Simulation summary

Ir5In7 in I4mm was studied in r²SCAN, where its ε2 at 3 eV excluding the intraband (Drude) term equals 10 and its ε2 at 5 eV excluding the intraband (Drude) term equals 9.8.

Within r²SCAN, BaCrCoP2 in I-4m2 is found to have an ε2 at 0.5 eV excluding the intraband (Drude) term of 8.6, an ε2 at 0.75 eV excluding the intraband (Drude) term of 16, an ε2 at 1 eV excluding the intraband (Drude) term of 14, an ε2 at 1.25 eV excluding the intraband (Drude) term of 15, an ε2 at 1.5 eV excluding the intraband (Drude) term of 13 and an ε2 at 2 eV excluding the intraband (Drude) term of 13.

MnNi2 in I41/amd was studied in r²SCAN, where its ε2 at 3 eV excluding the intraband (Drude) term equals 17 and its ε2 at 5 eV excluding the intraband (Drude) term equals 7.3.

SrIn2Ga in Amm2 was studied in r²SCAN, where its ε2 at 3 eV excluding the intraband (Drude) term equals 13 and its ε2 at 5 eV excluding the intraband (Drude) term equals 3.4.

Within r²SCAN, CaSn3 in P4mm is found to have an ε2 at 3 eV excluding the intraband (Drude) term of 8.1 and an ε2 at 5 eV excluding the intraband (Drude) term of 6.0.

CsK2Ag2Cl7 in I4/mmm was studied in r2SCAN+rVV10, where its ε2 at 0.5 eV excluding the intraband (Drude) term equals 7.7, its ε2 at 0.75 eV excluding the intraband (Drude) term equals 14, its ε2 at 1 eV excluding the intraband (Drude) term equals 7.1, its ε2 at 1.25 eV excluding the intraband (Drude) term equals 3.0, its ε2 at 1.5 eV excluding the intraband (Drude) term equals 1.2 and its ε2 at 2 eV excluding the intraband (Drude) term equals 0.63.

Within r²SCAN, Ca2ScAu2 in P4/mbm is found to have an ε2 at 0.5 eV excluding the intraband (Drude) term of 53, an ε2 at 0.75 eV excluding the intraband (Drude) term of 53, an ε2 at 1 eV excluding the intraband (Drude) term of 37, an ε2 at 1.25 eV excluding the intraband (Drude) term of 31, an ε2 at 1.5 eV excluding the intraband (Drude) term of 29 and an ε2 at 2 eV excluding the intraband (Drude) term of 15.

Rh6PtZn in C2/m was studied in r²SCAN, where its ε2 at 3 eV excluding the intraband (Drude) term equals 15 and its ε2 at 5 eV excluding the intraband (Drude) term equals 4.6.

Within r²SCAN, SrAg2Al2 in P4/nmm is found to have an ε2 at 0.5 eV excluding the intraband (Drude) term of 80, an ε2 at 0.75 eV excluding the intraband (Drude) term of 43, an ε2 at 1 eV excluding the intraband (Drude) term of 23, an ε2 at 1.25 eV excluding the intraband (Drude) term of 23, an ε2 at 1.5 eV excluding the intraband (Drude) term of 18 and an ε2 at 2 eV excluding the intraband (Drude) term of 12.

La2Ni4CuGa3 in P-4m2 was studied in r²SCAN, where its ε2 at 0.5 eV excluding the intraband (Drude) term equals 82, its ε2 at 0.75 eV excluding the intraband (Drude) term equals 47, its ε2 at 1 eV excluding the intraband (Drude) term equals 32, its ε2 at 1.25 eV excluding the intraband (Drude) term equals 22, its ε2 at 1.5 eV excluding the intraband (Drude) term equals 22 and its ε2 at 2 eV excluding the intraband (Drude) term equals 18.

PdAu8Al2 in C2/m was studied in r²SCAN, where its ε2 at 0.5 eV excluding the intraband (Drude) term equals 90, its ε2 at 0.75 eV excluding the intraband (Drude) term equals 58, its ε2 at 1 eV excluding the intraband (Drude) term equals 31, its ε2 at 1.25 eV excluding the intraband (Drude) term equals 18, its ε2 at 1.5 eV excluding the intraband (Drude) term equals 13 and its ε2 at 2 eV excluding the intraband (Drude) term equals 11.

Within r²SCAN, Nb in Fddd is found to have an ε2 at 3 eV excluding the intraband (Drude) term of 21 and an ε2 at 5 eV excluding the intraband (Drude) term of 13.

Ca5Pt2Ag2 in Cmce was studied in r²SCAN, where its ε2 at 0.5 eV excluding the intraband (Drude) term equals 62, its ε2 at 0.75 eV excluding the intraband (Drude) term equals 46, its ε2 at 1 eV excluding the intraband (Drude) term equals 33, its ε2 at 1.25 eV excluding the intraband (Drude) term equals 21, its ε2 at 1.5 eV excluding the intraband (Drude) term equals 14 and its ε2 at 2 eV excluding the intraband (Drude) term equals 9.7.

Within r²SCAN, YSc3 in P63/mmc is found to have an ε2 at 0.5 eV excluding the intraband (Drude) term of 25, an ε2 at 0.75 eV excluding the intraband (Drude) term of 31, an ε2 at 1 eV excluding the intraband (Drude) term of 28, an ε2 at 1.25 eV excluding the intraband (Drude) term of 25, an ε2 at 1.5 eV excluding the intraband (Drude) term of 20 and an ε2 at 2 eV excluding the intraband (Drude) term of 19.

Within r2SCAN+rVV10, Sn3IrS8 in R-3m is found to have an ε2 at 0.5 eV excluding the intraband (Drude) term of 7.2, an ε2 at 0.75 eV excluding the intraband (Drude) term of 2.9, an ε2 at 1 eV excluding the intraband (Drude) term of 3.5, an ε2 at 1.25 eV excluding the intraband (Drude) term of 2.4, an ε2 at 1.5 eV excluding the intraband (Drude) term of 0.77 and an ε2 at 2 eV excluding the intraband (Drude) term of 1.9.

CsInGe in P4/nmm was studied in r²SCAN, where its ε2 at 0.5 eV excluding the intraband (Drude) term equals 7.6, its ε2 at 0.75 eV excluding the intraband (Drude) term equals 8.9, its ε2 at 1 eV excluding the intraband (Drude) term equals 2.7, its ε2 at 1.25 eV excluding the intraband (Drude) term equals 1.5, its ε2 at 1.5 eV excluding the intraband (Drude) term equals 2.1 and its ε2 at 2 eV excluding the intraband (Drude) term equals 24.